cubic rubidium sodium thulium chloride (Rb2NaTmCl6) (Fm-3m, #225) was studied in r²SCAN0 (remark: 4f levels left out), where its calculated smallest direct gap equals 7.62 eV. Within r²SCAN+rVV10, rhombohedral rubidium arsenide (Rb3As7) (R-3, #148) is found to have a calculated energy band gap of 1.76 eV. Within PBE, tetragonal UFe4Al8 intermetallic (I4/mmm, #139) is found to have a volume of 14.6 Å³ per atom. Within HSE06, Zr2I3Br (P21/m) is found to have a calculated smallest direct gap of 0.70 eV. Within r²SCAN, tetragonal erbium platinum silicide (ErPt2Si2) (P4/nmm, #129) (remark: 4f moments left out) is found to have a magnetic moment of 0.00 μB per atom. hexagonal AgY3SiS7 (P63, #173) was studied in HSE06, where its calculated energy band gap equals 2.79 eV. monoclinic BeLi2GeO4 (Pc, #7) was studied in r²SCAN, where its calculated density equals 3.55 g cm⁻³, its signed distance to the hull of all other phases (positive above) equals -26 meV atom⁻¹ and its energy of cohesion equals 5.14 eV per atom. CsCrBr3 (P63/mmc) was studied in r²SCAN+rVV10, where its magnetic moment equals 0.00 μB per atom. Within r²SCAN, rhombohedral potassium gold silicide (K3Au12Si4) (R3m, #160) is found to have a volume of 25.8 Å³ per atom. monoclinic silver mercury chloride (Ag2HgCl4) (P21/m, #11) was studied in r²SCAN, where its formation energy from the elements equals -0.69 eV per atom. CaLa2Cu2O6 (I4/mmm) (double counting: following, kelvin: 600) was studied in PBEsol+DMFT at 600 K, paramagnetic, where its max. long-lived local moment m_z (DMFT, PM phase) equals 0.8 μ_B and its max. local √⟨m_z²⟩ (DMFT) equals 0.91 μ_B. cubic cesium manganese bromide (CsMnBr3) (Pm-3m, #221) was studied in r²SCAN+U, where its magnetic moment equals 0.00 μB per atom. Within r²SCAN+rVV10, orthorhombic LiSrBi intermetallic (Pnma, #62) is found to have a calculated energy band gap of 0.91 eV. Within r²SCAN+rVV10, cubic strontium copper iron oxide (Sr2CuFeO6) (Fm-3m, #225) is found to have a formation energy from the elements of -1.99 eV per atom. hexagonal rubidium iron oxide (Rb3FeO3) (P63/m, #176) was studied in r²SCAN, where its calculated density equals 3.66 g cm⁻³ and its energy of cohesion equals 3.63 eV per atom. orthorhombic Cr3CAs (Cmcm, #63) (spin-unpolarized) was studied in r²SCAN, where its formation energy from the elements equals 0.09 eV per atom. Within r²SCAN, hexagonal thorium iridium hydride (ThIrH3) (P-6m2, #187) is found to have a formation energy from the elements of -0.31 eV per atom. tetragonal iron nickel arsenide (FeNiAs) (P4/nmm, #129) was studied in PBE, where its maximum local moment m_max equals 2.20 μ_B, its magnetic polarization J equals 0.00 T, its magnitude of the spin polarisation of the Fermi-level density of states equals 0.0 % and its magnetic energy difference ΔE = E_other − E_FM (lowest-energy other order) equals -108.4 meV per magnetic atom. orthorhombic mercury arsenide (HgAs) (Cmce, #64) (spin-unpolarized) was studied in PBE, where its formation energy from the elements equals 0.06 eV per atom. Within r²SCAN+D4, orthorhombic ordered Ir2Te0.5S2.5 (P21212, #18) is found to have a formation energy from the elements of -0.38 eV per atom. Within r²SCAN+rVV10, SrLuCuCoO5 (P4mm) is found to have a magnetic moment of 0.00 μB per atom. Within PBE, Mn3(CO3)2Br2 (P-3) is found to have a maximum local moment m_max of 4.19 μ_B, a magnetic polarization J of 0.22 T and a magnetic energy difference ΔE = E_other − E_FM (lowest-energy other order) of -30 meV per magnetic atom. orthorhombic ordered TaO2I0.5Br0.5 (Amm2, #38) was studied in HSE06, where its calculated smallest direct gap equals 1.95 eV. triclinic strontium lutetium oxide (Sr2Lu6O11) (P1, #1) was studied in r²SCAN, where its calculated energy band gap equals 4.04 eV.